According to VASP (PBE), P incorporated in Si(001) under H exposure with Δμ(H) = −0.38 eV has a surface energy γ of 0.645 J/m^2, a clearing potential Δμ_clear of -0.947 eV and a distance from a phase boundary of 0.26 eV.